Calculated properties

| Formula | Case | Method | Remark | Stable charge q between the valence and conduction band edges of a-InGa3Zn2O8 [e] |
|---|---|---|---|---|
| substitutional Ga on an Al site near the amorphous Al2O3/amorphous InGa3Zn2O8 interface | 4-coordinated site (all O) in amorphous Al2O3, 1.2 Å away from interface 2 | r²SCAN | one site in one model; shallow levels aren't counted; includes a wider rearrangement of the stack | 0.00 |
| substitutional C on an O site near the amorphous HfO2/amorphous InGa3Zn2O8 interface | 1.9 Å from interface 1 on the amorphous InGa3Zn2O8 side | HSE06 | one site in one model; shallow levels aren't counted; includes a wider rearrangement of the stack | 6 |